Relaxed structures from a DFT study of these cases:
- HfCl4 adsorbed on a full inhibitor layer of pinacolborane (bound by HBpin → BC6H12O2* + ½ H2; 2.7 per nm²) on bare W(110)
- the reaction HfCl4 → HfCl3* + Cl* at a full inhibitor layer of pinacolborane (bound by HBpin → BC6H12O2* + ½ H2; 2.7 per nm²) on bare W(110)
- the reaction [C6H12BO2]* + HfCl4 → Cl* + [C6H12BO2]HfCl3* at a full inhibitor layer of pinacolborane (bound by HBpin → BC6H12O2* + ½ H2; 2.7 per nm²) on bare W(110)
- HfCl4 adsorbed on a full inhibitor layer of pinacolborane (bound by HBpin → BC6H12O2* + ½ H2; 2.7 per nm²), less one molecule per cell, on bare W(110)
- the reaction HfCl4 → HfCl3* + Cl* at a full inhibitor layer of pinacolborane (bound by HBpin → BC6H12O2* + ½ H2; 2.7 per nm²), less one molecule per cell, on bare W(110)

They can include metastable forms and reference structures, such as a clean host or a free molecule. Learned potentials proposed many of the starting structures, and made any amorphous part.

A slab (B3C18Cl4H36HfO6W84), relaxed in r2SCAN+rVV10 with the first 42 atoms held:
152
Lattice="12.9382 0 0 -5.9863 11.47 0 0 0 25" pbc="T T F"
W 3.862 0.273 6
W 11.586 0.819 6
W 6.373 1.365 6
W 1.159 1.912 6
W 8.883 2.458 6
W 3.669 3.004 6
W -1.545 3.55 6
W 6.179 4.096 6
W 0.965 4.643 6
W 8.69 5.189 6
W 3.476 5.735 6
W -1.738 6.281 6
W 5.986 6.827 6
W 0.772 7.374 6
W 8.497 7.92 6
W 3.283 8.466 6
W -1.931 9.012 6
W 5.793 9.558 6
W 0.579 10.104 6
W -4.635 10.651 6
W 3.09 11.197 6
W 0 0 8.235
W 7.724 0.546 8.235
W 2.51 1.092 8.235
W 10.235 1.639 8.235
W 5.021 2.185 8.235
W -0.193 2.731 8.235
W 7.531 3.277 8.235
W 2.317 3.823 8.235
W 10.042 4.37 8.235
W 4.828 4.916 8.235
W -0.386 5.462 8.235
W 7.338 6.008 8.235
W 2.124 6.554 8.235
W -3.09 7.101 8.235
W 4.635 7.647 8.235
W -0.579 8.193 8.235
W 7.145 8.739 8.235
W 1.931 9.285 8.235
W -3.283 9.832 8.235
W 4.441 10.378 8.235
W -0.772 10.924 8.235
W 3.692 2.987 10.421
W 3.851 0.259 10.475
W 11.581 0.824 10.484
W 6.383 1.351 10.463
W 1.162 1.916 10.463
W 8.895 2.468 10.478
W -1.531 3.566 10.496
W 6.189 4.108 10.468
W 0.956 4.648 10.473
W 8.698 5.202 10.49
W 3.477 5.732 10.462
W -1.728 6.271 10.478
W 5.986 6.828 10.459
W 0.768 7.369 10.502
W 8.482 7.93 10.463
W 3.28 8.468 10.487
W -1.937 9.002 10.489
W 5.781 9.563 10.466
W 0.561 10.094 10.462
W -4.641 10.659 10.458
W 3.085 11.185 10.48
W 12.929 0.003 12.589
W 7.732 0.561 12.631
W 2.511 1.095 12.628
W 10.215 1.653 12.609
W 5.003 2.189 12.592
W 7.509 3.256 12.61
W 2.382 3.775 12.564
W 4.84 4.901 12.601
W 4.653 7.64 12.597
W 7.109 8.755 12.588
W -0.759 10.939 12.633
W -0.158 2.717 12.75
W 10.029 4.351 12.716
W -0.366 5.465 12.731
W 7.313 6.027 12.698
W 2.186 6.531 12.731
W -3.1 7.104 12.651
W -0.575 8.226 12.688
W 1.942 9.312 12.687
W -3.336 9.875 12.685
W 4.45 10.385 12.744
B 9.098 5.981 14.449
B -2.537 8.304 14.457
B 2.876 9.91 14.675
H -1.138 11.174 14.74
H 6.984 3.41 14.948
O -3.445 9.323 14.904
O 4.138 10.55 14.924
O 9.788 4.892 15.022
Hf 1.596 4.261 15.075
O 7.841 6.107 15.095
Cl -0.398 5.663 15.21
O -1.367 8.405 15.221
Cl -0.109 2.424 15.312
Cl 2.671 6.508 15.258
H 0.372 10.345 15.337
H 3.081 0.453 15.417
H 6.288 9.013 15.403
H 5.736 4.544 15.49
H 8.767 2.483 15.593
H 4.845 8.007 15.63
C -0.622 10.689 15.598
C 6.67 4.058 15.778
O 2.389 9.463 15.884
C 5.436 8.818 16.062
C -1.445 9.542 16.144
C 7.704 5.089 16.164
C -2.97 9.883 16.183
C 4.634 10.091 16.241
H 6.399 11.286 16.192
H 1.604 0.026 16.278
H 5.448 0.03 16.327
C 9.159 4.502 16.288
C -3.302 11.354 16.261
C 9.23 3.001 16.433
H 10.28 2.707 16.473
H 6.456 3.397 16.622
H 8.627 0.456 16.766
H 10.985 0.67 16.835
Cl 3.034 3.356 16.768
C 5.507 11.18 16.812
H 5.823 8.486 17.026
C 3.274 9.873 16.967
H -4.802 9.271 17.098
H 3.094 0.321 17.175
H -2.852 6.229 17.22
H 6.182 6.16 17.214
H -3.527 8.053 17.185
H 0.21 8.84 17.281
C -3.734 9.12 17.25
H 8.744 2.694 17.362
H -1.941 4.732 17.359
C 9.994 5.156 17.381
C 7.202 5.819 17.398
C -0.842 9.07 17.455
C 2.689 11.156 17.536
H 7.82 6.679 17.646
H 3.564 7.816 17.588
H -1.335 8.17 17.82
H 5.821 10.918 17.825
H 1.675 10.953 17.882
C 3.305 8.781 18.018
H -3.467 9.47 18.248
H -0.915 9.85 18.217
H 7.178 5.142 18.254
H 9.261 0.06 18.378
H 9.558 4.977 18.364
H 2.322 8.694 18.483
H 4.027 9.031 18.799

A slab (B3C18Cl4H36HfO6W84), relaxed in r2SCAN+rVV10 with the first 42 atoms held:
152
Lattice="12.9382 0 0 -5.9863 11.47 0 0 0 25" pbc="T T F"
W 3.862 0.273 6
W 11.586 0.819 6
W 6.373 1.365 6
W 1.159 1.912 6
W 8.883 2.458 6
W 3.669 3.004 6
W -1.545 3.55 6
W 6.179 4.096 6
W 0.965 4.643 6
W 8.69 5.189 6
W 3.476 5.735 6
W -1.738 6.281 6
W 5.986 6.827 6
W 0.772 7.374 6
W 8.497 7.92 6
W 3.283 8.466 6
W -1.931 9.012 6
W 5.793 9.558 6
W 0.579 10.104 6
W -4.635 10.651 6
W 3.09 11.197 6
W 0 0 8.235
W 7.724 0.546 8.235
W 2.51 1.092 8.235
W 10.235 1.639 8.235
W 5.021 2.185 8.235
W -0.193 2.731 8.235
W 7.531 3.277 8.235
W 2.317 3.823 8.235
W 10.042 4.37 8.235
W 4.828 4.916 8.235
W -0.386 5.462 8.235
W 7.338 6.008 8.235
W 2.124 6.554 8.235
W -3.09 7.101 8.235
W 4.635 7.647 8.235
W -0.579 8.193 8.235
W 7.145 8.739 8.235
W 1.931 9.285 8.235
W -3.283 9.832 8.235
W 4.441 10.378 8.235
W -0.772 10.924 8.235
W 0.55 10.103 10.432
W 3.858 0.28 10.491
W 11.582 0.809 10.473
W 6.374 1.366 10.468
W 1.16 1.918 10.467
W 8.889 2.467 10.47
W 3.684 3.008 10.476
W -1.548 3.544 10.463
W 6.171 4.084 10.489
W 0.957 4.658 10.455
W 8.687 5.191 10.483
W 3.476 5.744 10.494
W -1.745 6.269 10.461
W 5.987 6.801 10.476
W 0.768 7.379 10.477
W 8.487 7.939 10.458
W 3.293 8.47 10.483
W -1.945 9.002 10.492
W 5.789 9.562 10.478
W -4.623 10.662 10.472
W 3.078 11.198 10.474
W 7.762 0.543 12.603
W 10.257 1.603 12.637
W -0.2 2.654 12.616
W 7.568 3.276 12.606
W 2.269 3.844 12.63
W -0.35 5.425 12.576
W 7.339 5.996 12.646
W 7.169 8.743 12.565
W 1.905 9.305 12.632
W -0.743 10.895 12.592
W -5.975 11.46 12.63
W 2.507 1.134 12.688
W 5.043 2.158 12.738
W 10.088 4.312 12.728
W 4.803 4.917 12.749
W 2.16 6.657 12.685
W -3.118 7.069 12.658
W 4.641 7.635 12.657
W -0.596 8.181 12.69
W -3.29 9.871 12.734
W 4.472 10.408 12.715
B -2.439 8.152 14.472
B 3.035 8.649 14.479
O 4.448 9.097 14.502
Cl 1.286 5.322 14.595
B 9.463 5.989 14.629
O 10.322 4.839 14.816
H -0.746 10.799 14.885
Hf 3.289 3.044 15.043
O -3.245 9.171 15.043
H 7.754 3.662 15.248
O -1.213 8.084 15.17
Cl 5.45 1.989 15.296
Cl 4.52 5.134 15.32
H 6.907 8.39 15.402
H 0.684 9.857 15.393
H 6.486 10.662 15.502
H 3.439 0.142 15.625
H 9.604 2.349 15.552
C -0.275 10.254 15.719
O 8.688 6.095 15.777
H 5.717 7.146 15.785
O 2.716 8.345 15.791
H 4.901 11.366 15.825
H 11.336 2.516 15.89
C 4.98 9.188 15.912
C 6.059 8.141 16.049
C 5.581 10.564 16.11
C 10.337 2.819 16.211
C 10.235 4.328 16.199
C -1.168 9.141 16.201
C 7.715 3.969 16.3
C -2.665 9.583 16.333
H 2.819 10.908 16.412
H 6.765 4.473 16.459
H -0.597 4.572 16.483
H -0.117 10.993 16.505
C -2.898 11.062 16.501
C 8.852 4.911 16.622
H -3.966 11.253 16.602
C 3.656 8.928 16.727
Cl 1.755 2.663 16.84
H -1.532 6.029 16.814
H 7.747 3.071 16.918
C -1.521 4.946 16.92
H 6.434 8.12 17.074
H 10.182 2.451 17.23
H -3.364 7.747 17.228
H 0.444 8.17 17.203
C 3.016 10.217 17.234
H 5.863 10.688 17.159
H -4.478 9.101 17.346
C -0.556 8.532 17.45
C -3.428 8.818 17.397
H -2.397 11.446 17.392
H 4.178 6.977 17.505
H 2.065 9.968 17.705
H -1.142 7.704 17.841
C 3.839 7.945 17.869
H -1.525 4.679 17.978
H 3.648 10.715 17.971
C 8.767 5.329 18.079
H -0.474 9.292 18.231
H 7.795 5.794 18.259
H 9.547 6.032 18.362
H 2.883 7.805 18.375
H -3.05 9.06 18.392
H 4.56 8.326 18.596
H 8.846 4.45 18.722

A slab (B3C18H36O6W84), relaxed in r2SCAN+rVV10 with the first 42 atoms held:
147
Lattice="12.9382 0 0 -5.9863 11.47 0 0 0 27.5" pbc="T T F"
W 3.862 0.273 6
W 11.586 0.819 6
W 6.373 1.365 6
W 1.159 1.912 6
W 8.883 2.458 6
W 3.669 3.004 6
W -1.545 3.55 6
W 6.179 4.096 6
W 0.965 4.643 6
W 8.69 5.189 6
W 3.476 5.735 6
W -1.738 6.281 6
W 5.986 6.827 6
W 0.772 7.374 6
W 8.497 7.92 6
W 3.283 8.466 6
W -1.931 9.012 6
W 5.793 9.558 6
W 0.579 10.104 6
W -4.635 10.651 6
W 3.09 11.197 6
W 0 0 8.235
W 7.724 0.546 8.235
W 2.51 1.092 8.235
W 10.235 1.639 8.235
W 5.021 2.185 8.235
W -0.193 2.731 8.235
W 7.531 3.277 8.235
W 2.317 3.823 8.235
W 10.042 4.37 8.235
W 4.828 4.916 8.235
W -0.386 5.462 8.235
W 7.338 6.008 8.235
W 2.124 6.554 8.235
W -3.09 7.101 8.235
W 4.635 7.647 8.235
W -0.579 8.193 8.235
W 7.145 8.739 8.235
W 1.931 9.285 8.235
W -3.283 9.832 8.235
W 4.441 10.378 8.235
W -0.772 10.924 8.235
W 0.544 10.109 10.434
W 3.851 0.271 10.478
W 11.581 0.807 10.482
W 6.375 1.366 10.463
W 1.163 1.92 10.477
W 8.893 2.465 10.476
W 3.673 3.01 10.476
W -1.546 3.54 10.469
W 6.183 4.097 10.468
W 0.972 4.65 10.479
W 8.695 5.193 10.482
W 3.477 5.745 10.488
W -1.731 6.269 10.471
W 5.991 6.811 10.466
W 0.768 7.381 10.472
W 8.491 7.937 10.456
W 3.289 8.464 10.484
W -1.94 9.002 10.491
W 5.782 9.558 10.483
W -4.632 10.662 10.463
W 3.082 11.192 10.476
W 7.75 0.554 12.619
W 2.502 1.105 12.638
W 10.254 1.609 12.645
W 5.012 2.198 12.626
W -0.172 2.715 12.626
W 7.529 3.27 12.619
W 4.825 4.919 12.646
W -0.338 5.452 12.59
W 7.33 6.006 12.647
W 7.157 8.75 12.561
W 1.903 9.298 12.614
W -0.748 10.937 12.608
W 6.947 11.468 12.631
W 2.337 3.834 12.653
W 10.067 4.317 12.723
W 2.139 6.574 12.687
W -3.111 7.084 12.668
W 4.639 7.606 12.677
W -0.581 8.179 12.706
W -3.303 9.875 12.712
W 4.463 10.397 12.725
B -2.459 8.239 14.462
B 2.958 8.722 14.48
O 4.422 8.926 14.53
B 9.36 5.989 14.592
O 10.205 4.844 14.842
H -0.944 11.053 14.803
O -3.304 9.256 14.998
H 7.61 3.569 15.162
O -1.237 8.252 15.173
H 0.562 10.174 15.286
H 6.199 7.216 15.539
H 3.274 0.318 15.62
H 9.451 2.364 15.564
H 6.886 9.553 15.632
C -0.414 10.519 15.618
O 8.495 6.095 15.68
O 2.535 8.615 15.799
H 5.7 10.853 15.792
H 3.363 11.17 15.813
H 11.154 2.545 15.994
H 4.569 6.713 16.021
C 4.881 8.854 15.966
C -1.233 9.362 16.147
C 7.483 3.965 16.176
C 10.024 4.354 16.215
H 6.529 4.493 16.203
C 5.362 7.441 16.203
C 5.982 9.866 16.163
C 10.139 2.848 16.259
C -2.751 9.717 16.281
H -0.282 11.283 16.389
C 8.606 4.923 16.544
C -3.071 11.185 16.456
H -4.153 11.314 16.516
H -0.835 4.697 16.565
C 3.538 9.18 16.681
C 3.273 10.678 16.786
H 7.443 3.116 16.861
H -1.844 6.094 16.927
C -1.787 5.007 16.999
H 2.253 10.826 17.147
H 5.714 7.341 17.233
H -3.268 7.824 17.175
H 0.461 8.568 17.157
H 6.216 9.94 17.229
H 9.924 2.494 17.271
C -3.45 8.883 17.341
H -4.525 9.045 17.279
H 3.359 0.093 17.381
C -0.568 8.83 17.404
H 3.961 11.154 17.487
H -1.07 7.944 17.788
H -1.809 4.711 18.049
C 8.439 5.36 17.988
H 3.405 7.436 17.956
C 3.404 8.521 18.041
H 7.433 5.759 18.129
H -0.563 9.596 18.184
H 9.158 6.124 18.276
H -3.109 9.158 18.341
H 2.466 8.831 18.503
H 8.559 4.502 18.653
H 4.222 8.828 18.697

A slab (B3C18Cl4H36HfO6W84), relaxed in r2SCAN+rVV10 with the first 42 atoms held:
152
Lattice="12.9382 0 0 -5.9863 11.47 0 0 0 25" pbc="T T F"
W 3.862 0.273 6
W 11.586 0.819 6
W 6.373 1.365 6
W 1.159 1.912 6
W 8.883 2.458 6
W 3.669 3.004 6
W -1.545 3.55 6
W 6.179 4.096 6
W 0.965 4.643 6
W 8.69 5.189 6
W 3.476 5.735 6
W -1.738 6.281 6
W 5.986 6.827 6
W 0.772 7.374 6
W 8.497 7.92 6
W 3.283 8.466 6
W -1.931 9.012 6
W 5.793 9.558 6
W 0.579 10.104 6
W -4.635 10.651 6
W 3.09 11.197 6
W 0 0 8.235
W 7.724 0.546 8.235
W 2.51 1.092 8.235
W 10.235 1.639 8.235
W 5.021 2.185 8.235
W -0.193 2.731 8.235
W 7.531 3.277 8.235
W 2.317 3.823 8.235
W 10.042 4.37 8.235
W 4.828 4.916 8.235
W -0.386 5.462 8.235
W 7.338 6.008 8.235
W 2.124 6.554 8.235
W -3.09 7.101 8.235
W 4.635 7.647 8.235
W -0.579 8.193 8.235
W 7.145 8.739 8.235
W 1.931 9.285 8.235
W -3.283 9.832 8.235
W 4.441 10.378 8.235
W -0.772 10.924 8.235
W 3.7 2.996 10.43
W 3.851 0.262 10.475
W 11.579 0.817 10.483
W 6.382 1.354 10.464
W 1.158 1.911 10.464
W 8.897 2.465 10.48
W -1.534 3.563 10.493
W 6.197 4.099 10.464
W 0.947 4.644 10.46
W 8.702 5.201 10.494
W 3.475 5.733 10.473
W -1.726 6.27 10.48
W 5.984 6.816 10.474
W 0.764 7.378 10.489
W 8.482 7.93 10.462
W 3.285 8.472 10.486
W -1.938 9.004 10.488
W 5.781 9.557 10.471
W 0.558 10.098 10.457
W -4.64 10.657 10.463
W 3.085 11.185 10.482
W 7.729 0.561 12.627
W 2.51 1.091 12.631
W 10.215 1.641 12.609
W 4.99 2.205 12.6
W 7.512 3.268 12.613
W 2.36 3.753 12.567
W 2.149 6.507 12.647
W 4.665 7.664 12.625
W 7.11 8.736 12.592
W -0.754 10.945 12.627
W 6.938 11.461 12.589
W -0.176 2.713 12.731
W 10.056 4.347 12.718
W 4.81 4.89 12.663
W -0.342 5.463 12.713
W 7.34 6.013 12.689
W -3.092 7.11 12.657
W -0.57 8.235 12.679
W 1.944 9.305 12.679
W -3.328 9.875 12.687
W 4.439 10.376 12.766
B 9.148 5.97 14.454
B -2.538 8.314 14.464
Cl 3.917 6.363 14.652
B 2.958 9.72 14.682
H -0.979 11.15 14.808
H 7.264 3.289 14.935
O -3.43 9.338 14.932
O 9.906 4.927 15.041
O 4.133 10.489 14.968
Hf 1.542 4.112 15.059
O 7.893 6.047 15.114
O -1.363 8.393 15.22
Cl -0.126 2.39 15.338
Cl -0.044 5.875 15.295
H 3.217 0.459 15.388
H 0.457 10.243 15.426
H 5.902 4.308 15.454
H 6.526 9.374 15.504
H 9.083 2.47 15.645
H 5.315 8.099 15.652
C -0.527 10.627 15.676
C 6.867 3.907 15.758
O 2.542 9.12 15.853
C 5.707 8.996 16.123
H 1.697 0.091 16.206
C 7.808 5.016 16.17
C -1.414 9.505 16.17
C -2.929 9.908 16.195
C -3.212 11.394 16.232
C 9.293 4.527 16.314
C 4.665 10.081 16.291
H 12.211 0.066 16.396
H -0.43 11.414 16.429
C 9.456 3.036 16.502
H 10.516 2.817 16.617
H 6.703 3.219 16.591
Cl 3.107 3.62 16.794
H 8.407 0.1 16.887
H 10.641 0.689 16.905
C 5.307 11.29 16.928
C 3.343 9.609 16.969
H 6.11 8.723 17.1
H 3.163 0.366 17.153
H 6.2 5.995 17.184
H -2.874 6.341 17.209
H -3.625 8.131 17.214
H -4.77 9.473 17.191
H -1.82 4.94 17.348
H 0.179 8.669 17.305
C -3.718 9.213 17.292
H 8.933 2.708 17.405
C 10.079 5.266 17.386
C 7.231 5.704 17.396
H 3.925 7.584 17.457
C -0.857 8.963 17.476
C 2.572 10.759 17.604
H 7.795 6.596 17.664
H -1.408 8.085 17.812
C 3.521 8.468 17.949
H 1.595 10.396 17.92
H 5.565 11.067 17.967
H 7.221 5.021 18.248
H -3.374 9.529 18.278
H -0.887 9.723 18.26
H 9.679 5.062 18.38
H 2.554 8.205 18.379
H 3.093 11.154 18.479
H 4.189 8.758 18.764
